According to r2SCAN+rVV10, WCl<sub>5</sub> adsorption on chlorinated monoclinic HfO<sub>2</sub>(-111) bearing 2.3 μ1-Cl and 6.9 μ2-Cl per nm² (coverage 0.76 per nm², intact) has a shortest bond from adsorbate W to surface Cl of 2.71 Å and a largest change in W-Cl bond length on adsorption of 0.077 Å.